compound  space group  system  functional  density of states within about 0.2 eV of the Fermi level [states/eV per atom]
V4AuC2S  P-6m2  (11-20) slab, 4.5 Å thick film  DFT (r2SCAN)  0.719
HfCuGe2  P4/nmm  -  r2SCAN+SOC  0.367
Nb3Te2  I4/mmm  two-dimensional crystal, 2-layer slab  r2SCAN+D3(BJ)  0.458
NiSbTe  P213  (001) slab, 12.5 Å thick film  DFT-LDA  0.513